CaScPt2Al (No. 119), neutral hydrogen interstitial (H_i), 25-atom cell by r²SCAN+rVV10 -> density of states within about 0.4 eV of the Fermi level 0.503 states/eV per atom
V2PdCu (P4/mmm), Ag substituting for Cu, 1 in 8 by DFT-r2SCAN -> density of states within about 0.4 eV of the Fermi level 0.960 states/eV per atom
Hf2TiSe2Te4, bismuth atom occupying a tellurium lattice site (Bi_Te) (next to 3 Hf) in a sheet, 1 in 12 by DFT-PBEsol -> density of states within about 0.4 eV of the Fermi level 0.382 states/eV per atom
V5B2C (I4/mcm), neutral C-on-B antisite, 32-atom cell by DFT-HSE06 -> density of states within about 0.4 eV of the Fermi level 0.266 states/eV per atom
Mg3AuZn2 (P4/mmm) by r²SCAN+rVV10 -> density of states within about 0.4 eV of the Fermi level 0.270 states/eV per atom
ScAg3Zn2 (No. 194) by MS-PBEl -> density of states within about 0.4 eV of the Fermi level 0.471 states/eV per atom
LaIrO4 (No. 14), rhodium atom occupying an iridium lattice site (Rh_Ir), 1 in 4 by DFT-r2SCAN (remark: doubtful: the cells may be in different spin or electronic states, so their differences needn't come from the stated change) -> density of states within about 0.4 eV of the Fermi level 0.382 states/eV per atom
MAX-phase V2GaC by HLE17 -> density of states within about 0.4 eV of the Fermi level 0.676 states/eV per atom
ordered Si0.5Sn0.5 (No. 10), neutral tin interstitial (Sn_i), 24-atom cell by HSEsol -> density of states within about 0.4 eV of the Fermi level 0.292 states/eV per atom
MgMoPd6 (No. 123), copper atom occupying a palladium lattice site (Cu_Pd) (next to 4 Mo and 8 Pd), 1 in 24 by DFT-PBEsol -> density of states within about 0.4 eV of the Fermi level 0.580 states/eV per atom, spin polarisation near the Fermi level 3.62 %, net spin moment of the cell 0.548 μB, largest spin moment on one atom 0.109 μB
Ba4AgIn (No. 123), copper atom occupying a silver lattice site (Cu_Ag), 1 in 4 by DFT-PBEsol -> density of states within about 0.4 eV of the Fermi level 1.031 states/eV per atom
Sr3Cu2Sn7 (No. 10), neutral vacant tin site (Va_Sn) (site 3 of 4), 24-atom cell by MGGAC -> density of states within about 0.4 eV of the Fermi level 0.354 states/eV per atom
RuPtNi2Al2 (No. 99), neutral vacant ruthenium site (Va_Ru), 24-atom cell by DFT-HSE06 -> density of states within about 0.4 eV of the Fermi level 0.486 states/eV per atom
SrVNiAs2 (I-4m2), neutral V vacancy, 25-atom cell by DFT-PBEsol -> density of states within about 0.4 eV of the Fermi level 0.586 states/eV per atom, net spin moment of the cell 0.000 μB, largest spin moment on one atom 0.000 μB
C11b molybdenum digermanide, silver atom occupying a germanium lattice site (Ag_Ge), 1 in 18 by DFT-r2SCAN -> density of states within about 0.4 eV of the Fermi level 0.357 states/eV per atom
NbIrZn (No. 189), gallium atom occupying a zinc lattice site (Ga_Zn), 1 in 9 by r²SCAN+SOC -> density of states within about 0.4 eV of the Fermi level 0.624 states/eV per atom